DFT results

amorphous InGaZnO4 (cooled at 3 K/ps), Ga atom (bonded to 4 O at 1.82 to 1.88 Å) (the higher in coupling of 2 such), defect-free, quenched sample 6 | HSE06 on r2SCAN geometries (remark: such values missed their lab check; a learned potential made the glass) | nuclear quadrupole coupling constant C_Q of ⁷¹Ga: 22.9 MHz
amorphous oxide with a metal composition of In:Ga:Zn = 4:1:1, Ga atom (bonded to 4 O; 2.71 Å from the defect) at an O vacancy with one H 4.1 Å away (charge -1; as H on metal; the missing O was bonded to 3 In and 1 Ga; the metals nearest to the vacant site are In at 1.6 Å, In at 1.7 Å, In at 2.5 Å, In at 3.3 Å and In at 3.4 Å) | r2SCAN (remark: such values missed their lab check; a learned potential made the glass; it may ionize in a larger cell; metals trap two of the electrons, and in HSE06 such forms are almost never as stable as charge +1) | nuclear quadrupole coupling constant C_Q of ⁷¹Ga: 22.0 MHz | η$_{Q}$: 0.30
amorphous oxide with a metal composition of In:Ga:Zn = 1:4:1, Ga atom (neighbours O at 1.82, 1.86, 1.89 and 1.94 Å; nearest metal In at 3.01 Å; 1.73 Å from the defect) at an O vacancy (charge +2; the missing O was bonded to 3 Ga; nearest metals Ga at 1.7 Å, Ga at 2.3 Å, Ga at 2.3 Å, Ga at 3.4 Å and Ga at 3.6 Å) | r2SCAN (remark: such values missed their lab check; a learned potential made the glass) | nuclear quadrupole coupling constant C_Q of ⁷¹Ga: 24.4 MHz | η$_{Q}$: 0.69
amorphous In-Ga oxide (In:Ga = 1:5), Ga atom (bonded to 4 O; 2.06 Å from the defect) at an O vacancy holding one H (charge +1; as H on metal; the missing O was bonded to 1 In and 2 Ga; nearest metals Ga at 1.9 Å, Ga at 2.1 Å, In at 2.2 Å, Ga at 3.6 Å and Ga at 3.6 Å) | HSE06 on r2SCAN geometries (remark: such values missed their lab check; a learned potential made the glass; the sign means little, as η is near 1) | nuclear quadrupole coupling constant C_Q of ⁷¹Ga: -24.4 MHz
amorphous Ga-Zn-O with Ga:Zn = 2:1, Ga atom (bonded to 4 O; 3.17 Å from the defect) at interstitial H (charge -1; as a hydroxyl; nearest metals Ga at 2.5 Å, Zn at 2.5 Å, Zn at 2.5 Å, Ga at 3.0 Å and Ga at 3.0 Å) | HSE06 on r2SCAN geometries (remark: such values missed their lab check; a learned potential made the glass; metals trap two of the electrons; includes a lasting rearrangement of the glass) | nuclear quadrupole coupling constant C_Q of ⁷¹Ga: 34.1 MHz
amorphous Ga2O3, Ga atom (bonded to 4 O at 1.86 to 1.92 Å), defect-free, quenched sample 7 | HSE06 on r2SCAN geometries (remark: such values missed their lab check; a learned potential made the glass) | nuclear quadrupole coupling constant C_Q of ⁷¹Ga: 14.5 MHz
amorphous In-Ga-O with In:Ga = 1:2, Ga atom (bonded to 5 O; 3.77 Å from the defect) at an O vacancy holding one H (charge -1; as H on metal; the missing O was bonded to 3 In and 1 Ga; nearest metals Ga at 1.8 Å, In at 2.2 Å, In at 2.4 Å, In at 2.7 Å and Ga at 2.8 Å) | HSE06 on r2SCAN geometries (remark: such values missed their lab check; a learned potential made the glass; metals trap two of the electrons, and in HSE06 such forms are almost never as stable as charge +1; includes a lasting rearrangement of the glass) | nuclear quadrupole coupling constant C_Q of ⁷¹Ga: -10.1 MHz
amorphous Ga-Zn-O with Ga:Zn = 1:1, Ga atom (with a share of the trapped electrons; neighbours O at 1.86, 1.87 and 1.92 Å; nearest metal Ga at 2.63 Å; 1.62 Å from the defect) at an O vacancy (charge 0; the missing O was bonded to 2 Ga and 1 Zn; nearest metals Ga at 1.5 Å, Ga at 1.6 Å, Zn at 2.3 Å, Zn at 3.3 Å and Ga at 3.6 Å) | HSE06 on r2SCAN geometries (remark: such values missed their lab check; a learned potential made the glass) | nuclear quadrupole coupling constant C_Q of ⁷¹Ga: 17.9 MHz | η$_{Q}$: 0.54
amorphous oxide with a metal composition of In:Ga:Zn = 2:1:3, Ga atom (bonded to 4 O; 3.15 Å from the defect) at interstitial H (charge -1; as a hydroxyl; nearest metals Zn at 2.5 Å, Ga at 2.7 Å, Zn at 2.7 Å, In at 2.9 Å and In at 2.9 Å) | HSE06 on r2SCAN geometries (remark: such values missed their lab check; a learned potential made the glass; it may ionize in a larger cell; metals trap two of the electrons, and in HSE06 such forms are almost never as stable as charge +1; includes a lasting rearrangement of the glass) | nuclear quadrupole coupling constant C_Q of ⁷¹Ga: -15.2 MHz
amorphous In-Ga-Zn oxide (In:Ga:Zn = 4:2:3), Ga atom (neighbours O at 1.84, 1.86 and 1.89 Å; H at 1.52 Å; nearest metal In at 3.05 Å; 1.52 Å from the defect) at an O vacancy with one H 2.2 Å away (charge -1; as H on metal; the missing O was bonded to 2 In and 2 Ga; the metals nearest to the vacant site are In at 1.5 Å, Zn at 1.7 Å, In at 2.3 Å, Ga at 2.8 Å and Ga at 3.7 Å) | r2SCAN (remark: such values missed their lab check; a learned potential made the glass; metals trap two of the electrons, and in HSE06 such forms are almost never as stable as charge +1) | nuclear quadrupole coupling constant C_Q of ⁷¹Ga: -25.9 MHz | η$_{Q}$: 0.36
amorphous Ga-Zn oxide (Ga:Zn = 5:1), Ga atom (with a share of the trapped electrons; neighbours O at 1.84, 1.87 and 1.98 Å; nearest metal Ga at 2.43 Å; 1.54 Å from the defect) at an O vacancy holding one H (charge -1; as H on metal; the missing O was bonded to 3 Ga; nearest metals Ga at 1.5 Å, Ga at 1.5 Å, Ga at 1.8 Å, Ga at 3.3 Å and Ga at 3.5 Å) | r2SCAN (remark: such values missed their lab check; a learned potential made the glass; metals trap two of the electrons) | nuclear quadrupole coupling constant C_Q of ⁷¹Ga: 20.6 MHz | η$_{Q}$: 0.74
amorphous oxide with a metal composition of In:Ga:Zn = 1:2:1, Ga atom (bonded to 5 O; 3.92 Å from the defect) at an O vacancy (charge +2; the missing O was bonded to 1 In and 2 Zn; nearest metals Zn at 2.0 Å, In at 2.0 Å, Zn at 2.1 Å, Ga at 3.5 Å and In at 3.7 Å) | HSE06 on r2SCAN geometries (remark: such values missed their lab check; a learned potential made the glass; includes a lasting rearrangement of the glass) | nuclear quadrupole coupling constant C_Q of ⁷¹Ga: -12.9 MHz